Q: What does r2SCAN give for a H interstitial in monoclinic hafnium oxide (charge state +1)?
A: The on-site force constant of H along the softest direction is 2.1 eV/Å², the middle eigenvalue of the on-site force-constant matrix of H is 3.2 eV/Å² and the H self-force constant along the stiffest principal axis is 42.6 eV/Å².

Q: What does a collision-limit estimate on ωB97M-V//PBE0-D3(BJ) give for the gas-phase reaction Ru(iPr-amd)2(CO)2 → Ru(iPr-amd)2(CO) + CO (iPr-amd: N,N'-diisopropylacetamidinato) (remark: not checked against measurements)?
A: The log10 of an upper bound on the high-pressure rate constant in s⁻¹ at 200 °C is -0.6, the log10 of an upper bound on the high-pressure rate constant in s⁻¹ at 300 °C is 2.9 and the log10 of an upper bound on the high-pressure rate constant in s⁻¹ at 400 °C is 5.2.

Task: estimate the optB88-vdW//rev-vdW-DF2 result for the elementary step Si3H8* → SiH3SiH2* + SiH3* over the Si termination of TaSi2(10-12) in the presence of preadsorbed chlorine (9.2 atoms/nm²) (lateral cell area: 1.53 nm²) (remark: not checked against measurements; the surface itself rearranges; it may split as it lands; the layer rearranges into a higher form than its reference, and a lower one may exist; may include a further rebuilding of the surface; the layer is metastable).
Answer: ΔE of reaction with adsorbates at infinite separation 1.62 eV

Task: estimate the transition-state theory on optB88-vdW//r²SCAN+rVV10 result for the reaction HfCp(NMe2)3 → Hf(C5H5)(NMe2)2* + NMe2* (HfCp(NMe2)3 = (cyclopentadienyl)tris(dimethylamido)hafnium) at a full inhibitor layer of acetylacetone (enol) (bound by Hacac → C5H7O2* + ½ H2; 2.7 per nm²) on W (110), bare (surface cell area 1.48 nm², p = 10 Pa) (remark: not checked against measurements; from a constrained structure, not a true saddle; with estimated vibrations).
Answer: lg(k/s⁻¹) for the reaction starting from the adsorbed state, 250 °C -49.5

Task: estimate the HSE06 result for a complex of an In monovacancy and a N-on-O substitution in IGZO (P2/m, no. 10) (Ga and Zn ordered in rows, charge 0, spin 1, on the In site with 6 O at a mean 2.19 Å and the O site with 1 Ga and 3 In at a mean 2.15 Å, about C1 symmetry, nucleus: Ga with 5 O at 1.86 to 2.09 Å, 4.49 Å from the atom with the most spin) (remark: the isotropic part lacks core polarization).
Answer: ⁶⁹Ga A-tensor eigenvalue of least magnitude -1.77 MHz, intermediate-magnitude principal value of the ⁶⁹Ga hyperfine tensor -2.20 MHz and ⁶⁹Ga principal hyperfine coupling constant (largest in magnitude) -2.41 MHz

Task: estimate the PBE0-D3(BJ)/SMD//B3LYP-D4 with no outer waters result for the aqueous conversion of [TaO(C3H7NO2)(OH)3(H2O)] (distorted octahedral, singlet, ligand bound by 1 carboxyl O, protonated at amine N) to [TaO(C3H6NO2)(OH)2(H2O)] (octahedral, singlet, ligand bound by 1 amine N and 1 carboxyl O) (balanced by liquid water; ligand, in any protonation state: L-alaninate) (remark: not checked against measurements).
Answer: standard Gibbs free energy change at 25 °C -15.5 kJ mol⁻¹

Task: estimate the ωB97M-V//r²SCAN+rVV10 result for SiMe3(NMe2) adsorbed on Si(110), with one H on each top Si atom (molecularly adsorbed at 0.80 per nm²) (remark: not checked against measurements).
Answer: binding energy to the surface (negative if bound) -0.53 eV

Task: estimate the r2SCAN result for a free-standing 0.45 nm diameter [100] nanowire of PtSi (Pnma) (6 atoms per repeat, as Pt3Si3, 300 K, current along the wire) (remark: not checked against measurements; partly reconstructed from the ideal cut; gapped, so only thermal carriers conduct and the value is very unsure).
Answer: G_ball 0.0002 G₀, area-normalized ballistic conductance 0.0001 ×10¹⁵ S/m², specific ballistic conductance (G/A) divided by its bulk value 0.0003 and conductivity relative to bulk at the same constant relaxation time 0.000

Task: estimate the PBEsol on HSE06 geometries result for a Mn-on-Ga substitution in wurtzite gallium nitride (P6_3mc, no. 186) (charge +2, spin 1, about C3v symmetry, nucleus: Ga with 4 N at 1.94 to 1.95 Å, 5.51 Å from the atom with the most spin, mean of 3 alike).
Answer: ⁶⁹Ga quadrupolar coupling constant C_Q -2.43 MHz and Voronoi spin population of the atom 0.000 electrons

Q: What does r2SCAN give for a complex of a P-on-Si substitution and an O-on-N substitution in β-silicon nitride (P6_3/m, no. 176) (most stable configuration of each charge state) (remark: not checked against measurements)?
A: The relaxation volume of the defect with charge -2, electron chemical potential at the VBM is 5.5 Å^3, the relaxation volume in charge state -2 with the Fermi level at the conduction band minimum is 0.9 Å^3, the sensitivity of the defect formation energy to biaxial tensile strain in the (001) plane, charge state -2, electron chemical potential at the VBM is -93 meV/%, the minimum ∂E_form/∂ε over orientations, uniaxial tension along [100] with lateral relaxation, charge state -2, Fermi level at E_v is -49 meV/% and the max. dE_f/dε over orientations (uniaxial stress ∥ [100], tensile ε > 0, q = -2, E_F = E_VBM) is -4 meV/%.

Task: estimate the PBEsol ΔSCF on r²SCAN+rVV10 geometries result for an O atom (in C2F3O2; bonded to C, and to Zr of the surface; one of 2 alike) of the adsorbed product of the step OH* + CF3COOH → O2CCF3* + H2O on OH-terminated m-ZrO2(-111) (4.5 bridging OH nm⁻²) (θ = 0.75 nm⁻²) (remark: its lab check passed, but had no case like this; the product may have lower forms).
Answer: O 1s core-electron binding energy (CEBE) from the adsorbate-free substrate's vacuum level on a scale anchored to one measured line 537.12 eV and binding energy offset of the oxygen 1s photoemission peak from the substrate's own peak 2.29 eV

Task: estimate the r²SCAN+rVV10 result for Be-Si co-doped wurtzite GaN with 12.5% Be and 12.5% Si on the cation sites (σ = 0, monodomain, single SQS configuration, Ga36Be6Si6N48) (remark: not checked against measurements).
Answer: piezoelectric tensor element e33 0.54 C m⁻², piezoelectric tensor element e31 -0.37 C m⁻², piezoelectric tensor element e15 -0.25 C m⁻² and effective piezoelectric stress coefficient e31,f of a clamped film -0.50 C m⁻²

Q: What does LAK on r²SCAN geometries give for a Zn atom (bonded to 4 O; 3.80 Å from the defect) at an O vacancy holding two H (charge +2; as one H on metal and a hydroxyl; the missing O was bonded to 1 In, 2 Ga and 1 Zn; nearest metals Ga at 1.7 Å, Ga at 2.2 Å, In at 2.4 Å, Zn at 2.5 Å and Zn at 3.6 Å) in amorphous In-Ga-Zn oxide (In:Ga:Zn = 1:2:1) (remark: such values missed their lab check; a learned potential made the glass; the sign means little, as η is near 1)?
A: The electric quadrupole interaction constant C_Q(⁶⁷Zn) is 16.8 MHz.

Task: estimate the rev-vdW-DF2 result for the reaction CH3CH2CH2* → CH3CHCH2* + H* on Mo(321) (remark: this method missed its lab check).
Answer: activation barrier relative to the adsorbed reactant 0.16 eV

Task: estimate the HSE06-D3//r²SCAN+rVV10 result for O3 adsorbed on dried amorphous SiO2, with strained, exposed Si and 1.4 free OH per nm² (coverage 0.69 per nm², intact) (remark: the same calculation in r2SCAN+rVV10 missed its lab check; one small patch, and a learned potential made the glass; the surface is metastable, as it has a lower form).
Answer: binding energy to the surface (negative if bound) -0.17 eV

Q: What does r2SCAN give for an As DB (AsGaIn back-bonded) near Al2O3/In0.5Ga0.5As(001) with As termination (1.4 Å into the In0.5Ga0.5As from interface 2, the lower As-terminated (001) face of In0.5Ga0.5As against Al2O3, total charge 0, reaction: As• + H2 → As-H + H) (remark: one path at one site in one model; the released atom ends up bonded, not free; the end was held apart, and is no minimum; not checked against measurements)?
A: The energy of the final state with respect to the neutral dangling bond plus free H2 is 0.49 eV.